Simulation summary

Task: estimate the DFT-HSE06 result for an interstitial H atom near the interface of Al₂O₃ with Al₀.₂₅Ga₀.₇₅N(0001) (2.4 Å into the amorphous Al2O3 from interface 1, the Ga face, (0001), of Al0.25Ga0.75N against Al2O3, bonded to 1 O at charge +1, bonded to 3 Al at charge -1, Fermi level at the VBM of Al0.25Ga0.75N, against H2 molecules) (remark: one site in one model; not checked against measurements).
Answer: E^f (q = 0) 2.39 eV and E^f (q = -1) 3.76 eV

Task: estimate the DFT-r2SCAN result for a metal with a share of the trapped electrons at an O vacancy (charge 0) in non-crystalline In–Ga–Zn oxide with [In]:[Ga]:[Zn] = 1:1:2 (remark: such values missed their lab check, which had only other elements; a learned potential made the glass; some sites may ionize in a larger cell; some sites aren't minima in HSE06; some sites include a lasting rearrangement of the glass).
Answer: mean magnitude of the ¹¹⁵In quadrupolar coupling constant C_Q over 12 sites where that atom is In 297 MHz, smallest absolute ¹¹⁵In quadrupole coupling constant C_Q among 12 sites where the atom is In 92 MHz, largest ¹¹⁵In NMR quadrupolar coupling magnitude C_Q among 12 sites where the atom in question is indium 429 MHz and 1σ width of the distribution of indium-115 quadrupolar coupling (C_Q) magnitudes over 12 In sites 91 MHz

Q: What does DFT-r2SCAN give for an In atom (bonded to 6 O; 3.42 Å from the defect) at an O vacancy holding two H (charge +2; as one H on metal and a hydroxyl; the missing O was bonded to 2 Ga and 1 Zn; nearest metals Ga at 1.9 Å, Ga at 1.9 Å, Zn at 2.6 Å, In at 3.6 Å and Ga at 3.8 Å) in low-density amorphous InGaZnO₄ (5.24 g/cm³) (remark: not checked against measurements; a learned potential made the glass; without the cell's charged background, about 0.2 eV higher per unit of positive charge; with the core hole its sign may differ)?
A: The initial-state chemical shift of the In 1s binding energy from its mean in the defect-free film is -0.27 eV and the In 1s binding energy shift in the initial-state approximation, relative to the same atom without the defect is 0.13 eV.

Task: estimate the ωB97M-V without VV10//ωB97X-D3(BJ) result for gaseous Au(CNMe) (name: (methyl isocyanide)gold) (remark: not checked against measurements).
Answer: orientationally averaged static electronic polarizability 11.8 Å3

Task: estimate the r2SCAN+rVV10 result for the reaction SnCl4(g) → SnCl3* + Cl* (dissociative adsorption) at two neighbouring top atoms (bare Si and bare Si) on otherwise H-passivated Si(111) surface (1.15 nm² cell) (remark: this method missed its lab check on barriers; no saddle was found).
Answer: activation barrier from the start of the path 0.00 eV

Task: estimate the DFT-r2SCAN result for a freestanding nanowire (growth direction [111], diameter 0.77 nm) of Au [Fm-3m, #225] (19 atoms per repeat).
Answer: proportion of bulk bonds up to 3.5 Å long missing from the unrelaxed as-cut structure 37 % and undercoordinated atom fraction (as cut, before relaxation) 95 %

Task: estimate the detailed balance with unit sticking on RPBE//rev-vdW-DF2 result for AlF adsorbed on Mo(111) (remark: the same calculation in rev-vdW-DF2 missed its lab check on binding energies).
Answer: log10(k_d/s⁻¹) for desorption at 200 °C -12.0, log10(k_d/s⁻¹) for desorption at 300 °C -7.1 and log10(k_d/s⁻¹) for desorption at 400 °C -3.7

Q: What does DFT-HSE06 give for a defect pair of B substituting for Si and H at an interstitial site in α-quartz SiO₂ [P3₂21, #154] (charge -1, spin 1/2, about C1 symmetry, nucleus: O with 1 B at 1.47 Å and 1 Si at 1.58 Å, 2.21 Å from the atom with the most spin) (remark: this charge is never the stable one)?
A: The PAW-sphere p spin population of the atom is 0.031 electrons.

Q: What does ωB97M-V//ωB97X-D3(BJ) give for the gas-phase dissociation SnCl4(py) → SnCl3(py) + Cl (py: pyridine) (remark: not checked against measurements)?
A: The bond dissociation energy (BDE) at 0 K is 3.40 eV.

Q: What does HSE06//r2SCAN+rVV10 give for the reaction OH(surface) + 1/2 Cl2(g) → Cl(surface) + 1/2 O2(g) + 1/2 H2(g) on hydroxylated wurtzite ZnO(0001) (5.6 bridging OH/nm²) with 1.8 OH/nm² exchanged for Cl (1.08 nm² cell) (remark: not checked against measurements; a rebuilt layer, which a real surface needn't reach; the polar slab has an unscreened field)?
A: The coverage-averaged reaction energy, 0 → this coverage is 0.46 eV.

Task: estimate the scalar-relativistic r2SCAN result for a single gas-phase pair of neutral Li and B atoms (lowest electronic state found, positive if the B end is positive).
Answer: electric dipole moment μ(r = 0.6 Å) -2.80 D, electric dipole moment μ(r = 0.7 Å) -3.22 D, electric dipole moment μ(r = 0.8 Å) -3.50 D, electric dipole moment μ(r = 0.9 Å) -3.58 D, electric dipole moment μ(r = 1 Å) -3.53 D and electric dipole moment μ(r = 1.1 Å) -3.43 D

Task: estimate the r2SCAN+rVV10//rev-vdW-DF2 result for the reaction Mo(NH2)Cp2* → MoCp2(NH)* + H* on Mo/N-terminated β-Mo2N(001) (remark: this method puts whole depositions too far uphill; the program warned about an electronic state).
Answer: reaction energy with each species adsorbed separately -0.07 eV

Task: estimate the rev-vdW-DF2 result for TiCl₄/γ-TiAl(110) (Al-terminated).
Answer: change in zero-point energy upon adsorption 0.01 eV, q_ads (Bader) -1.80 e, work function shift on adsorption at 1 adsorbate per 1.37 nm² 0.43 eV and top harmonic vibrational frequency of the adsorbed species 305 cm^-1

Task: estimate the DFT-r2SCAN result for an H atom (neighbours In at 1.79 Å (which has 5 O), Ga at 1.84 Å (4 O); nearest O at 2.37 and 2.44 Å) at interstitial H (charge -1; as H on metal; nearest metals In at 1.8 Å, Ga at 1.8 Å, In at 3.1 Å, Ga at 3.1 Å and In at 3.4 Å) in amorphous In-Ga-Zn oxide (In:Ga:Zn = 3:1:1) (remark: such values missed their lab check, which had only other elements; a learned potential made the glass; usually not the lowest form at this charge).
Answer: ²H QCC (C_Q) 0.057 MHz and quadrupolar asymmetry parameter η_Q 0.44

Q: What does ωB97X-D3(BJ) give for the post-reaction complex for the gas-phase silyl transfer RhCl₃ + Si₂H₆ → Rh(SiH₃)Cl₂ + SiH₃Cl (singlet)?
A: The scissile Rh–Cl bond distance is 3.70 Å, the Rh-Cl Mayer bond order (bond broken by the reaction) is 0.03, the length of the Si-Si bond cleaved in the reaction is 3.36 Å, the Mayer bond index of the scissile Si–Si bond is 0.00, the separation of the rhodium and silicon atoms between which the reaction forms a bond is 2.32 Å and the rhodium-silicon bond order from Mayer analysis for the bond that the reaction forms is 0.85.

Task: estimate the PBEsol ΔSCF on r2SCAN+rVV10 geometries result for a C atom (bonded to 3 F and C; 2.7 Å above the adsorbate-free surface's top heavy atom) of intact adsorbed hexafluoroacetylacetone (enol) on adsorbate-free CoSi₂(111) cut to expose an intact Si-Co-Si sandwich layer (coverage 0.91 per nm²) (remark: not checked against measurements).
Answer: core-level C 1s binding-energy shift (relative to C bonded to 3 F and C in gaseous Hhfac, 1.32, 1.34, 1.35 and 1.54 Å from its heavy neighbours, after adding the adsorbate-free surface's work function) -2.10 eV

Q: What does HSE06-D3(BJ)//r2SCAN+rVV10 give for the reaction N-H* + Hf(NMe2)4 → N-Hf(NMe2)3* + HNMe2 (Hf(NMe2)4 = tetrakis(dimethylamido)hafnium) at a full inhibitor layer of CF3COOH (bound by CF3COOH + NH2* → C2O2F3* + NH3; 3.4 per nm²), less one molecule per cell, on NH₂/NH-terminated amorphous Si₃N₄ (4.3 NH₂/nm², 4.3 NH/nm²) (1.16 nm² cell) (remark: not checked against measurements; its edge-sharing tetrahedra may be unusually reactive; one patch of a glass that a learned potential made; the slab has a lower form)?
A: The ΔE_TS (vs. separated reactants) is 0.12 eV, the transition-state energy relative to the adsorbed state is 0.88 eV, the shift of the transition-state energy by the inhibitor, inhibited less uninhibited surface, each at its best site is 1.05 eV, the reaction energy with the products still adsorbed, referenced to the separated reactants is -0.12 eV and the ΔE_rxn (separated reactants → separated products) is -0.15 eV.

Task: estimate the r2SCAN+rVV10 result for the etch step *AlCl + HCl(g) → *AlCl-Cl + H (on 1 O) (HCl splitting its H-Cl bond; once the site has reacted with 1 HCl) on Al₂O₃(0001) (α phase, bare surface) (1.37 nm² cell).
Answer: r(Al-Cl) at the TS, bond formed 3.08 Å, r(Cl-H) at the TS, bond broken 1.40 Å and lower bound on the imaginary frequency of the transition state 78 cm^-1

Task: estimate the r2SCAN + SOC + Boltzmann transport with a constant mean free path result for Na₃AgIn₂ [Fd-3m, #227] (r2SCAN structure) (remark: the same calculation in r2SCAN missed its lab check; may not be converged).
Answer: ordinary R_H (295 K, B → 0) 8.69 ×10⁻¹⁰ m³/C

Task: estimate the HSE06 on r2SCAN geometries result for an In atom (bonded to 5 O at 2.12 to 2.34 Å) in non-crystalline In–Ga–Zn oxide with [In]:[Ga]:[Zn] = 3:1:2 (defect-free, quenched sample 7) (remark: such values missed their lab check, which had only other elements; a learned potential made the glass).
Answer: ¹¹⁵In quadrupolar coupling constant C_Q 132 MHz

Q: What does ωB97M-V/SMD//B3LYP-D4 give for the TS3 structure on the aqueous-phase pathway for Si–O scission of Si(OH)F₂-OSiH₃ (a molecular model of SiO₂) by the HF₂⁻ anion (6 further explicit waters, etchant at 1 mol/L, associative path; at this point: H transfer)?
A: The Wiberg bond order between the central Si and the leaving O is 0.42, the IAO partial charge of the central Si is 1.96 e and the IAO-derived partial atomic charge on the O being displaced is -0.90 e.

Q: What does r2SCAN+rVV10 give for pseudomorphic Pd on Ag(111) (remark: this method missed its lab check on wetting; this method wrongly makes the bulk metal magnetic)?
A: The per-atom energy of deposited monolayer 1 relative to the unstrained bulk metal (negative if the film wets the substrate) is 0.18 eV, the layer 2 addition energy per atom, relative to the equilibrium bulk metal is 0.19 eV, the layer 3 addition energy per atom, relative to the equilibrium bulk metal is 0.02 eV and the Δγ = (E_ML/sub − E_sub − N E_bulk)/A is 0.40 J m-2.

Task: estimate the PBE0-D3(BJ) on r2SCAN+rVV10 geometries result for the reaction Si-Si + H2O → Si-OH + H-Si of one molecule with one Si-Si bond in a-Si:H with 10 at.% H (H₁₂Si₁₀₈ model) (at one 2.35 Å bond picked as typical, with the attacked Si bonded to 4 Si, and the leaving Si to 4 Si at angles of 98°, 100° and 102° to the bond) (remark: a learned potential made the glass; the highest of 3 saddles).
Answer: calculated E_g(Γ) at the transition state 1.94 eV

Q: What does r2SCAN+rVV10 give for TiO₂ in the rutile structure with Ti partially replaced by Ga and Ta (1 and 1, respectively, in 8 formula units) (lowest arrangement found, stress-free, space group Cm) (remark: not checked against measurements)?
A: The fractional contribution of oxygen to the valence band edge is 0.98, the CBM Ti fraction is 0.87, the CBM O fraction is 0.07 and the CBM Ta fraction is 0.05.

Task: estimate the B3LYP-D4/C-PCM result for the second transition state in the aqueous cleavage of the Ti-N bond of Ti(OOH)(OH)2-NHTi(OH)3 (a cluster model of titanium nitride in peroxide) by F⁻ (3 further explicit waters, etchant at 1 mol/L, a path on which the metal first binds the new group; at this point: Ti-N breaks).
Answer: Ti–N distance to the leaving group 3.011 Å and magnitude of the imaginary frequency ν‡ 58 cm^-1

Task: estimate the HSE06//r2SCAN+rVV10 result for the reaction N(surface) + 3 HBr(g) → 3 Br(surface) + NH3(g) on initially clean (10-10) surface of AlN after 1.1 N per nm² have each been replaced by 3 Br (0.93 nm² cell) (remark: not checked against measurements).
Answer: coverage-averaged reaction energy, 0 → this coverage -4.69 eV

Q: What does r2SCAN+rVV10 give for a free-standing (-111) film of 6 cation layers cut from monoclinic (P21/c) HfO2 (bare, doped with 2 Lu for Hf and 1 O vacancy per 44 Å² cell, dopants in the outermost cation layer) (remark: this method missed its lab check)?
A: The segregation energy from the film's middle (negative if favorable) is -0.997 eV per Lu.

Q: What does ωB97X-D3(BJ) give for gaseous W(C6H6)(CO)3⁻ (doublet, anion of: (benzene)tricarbonyltungsten)?
A: The min. W-C distance (centre to ligand) is 1.948 Å, the largest W–C separation between centre and ligand is 2.698 Å, the smallest C–W–C valence angle is 84 deg, the maximum C-W-C angle is 89 deg, the smallest C-W-C6H6 angle is 119 degrees and the largest C-W-C6H6 angle is 131 degrees.

Q: What does RPBE//r2SCAN+rVV10 give for the reaction Ge2H5* → GeH* + GeH4(g) (elimination from an adsorbed fragment; the group's GeH3 leaves with one of its own H atoms) at two bonded surface atoms (Ge-Ge2H5 and Ge-H) on otherwise H-passivated Si(110) surface (1.25 nm² cell) (remark: not checked against measurements)?
A: The reaction energy including product desorption is 1.06 eV.

Q: What does r2SCAN-D4//ωB97X-D3(BJ) give for gaseous IrCl3Br (name: bromotrichloroiridium) (remark: a ground state's spin is unsure)?
A: The relative electronic energy of the doublet state (quartet = 0) is 0.31 eV.

Task: estimate the RPBE ΔSCF on r2SCAN+rVV10 geometries result for a C atom (in C2H5; bonded to 2 H and C, and to 2 Ru of the surface) of reacted EtI (split into C2H5 (on Ru) and I (on Ru)) on bare Ru(0001) (coverage 0.99 per nm²) (remark: not checked against measurements; other products may be lower).
Answer: core-level C 1s binding-energy shift (relative to C bonded to 2 H, C and I in gaseous EtI, after adding the adsorbate-free surface's work function) -2.62 eV

Q: What does B2GP-PLYP-D3(BJ)//ωB97X-D3(BJ) give for Cl⁻ production by DEA to gas-phase SeCl₂ with SeCl as the neutral fragment (remark: not checked against measurements)?
A: The thermochemical threshold at 0 K is -1.12 eV.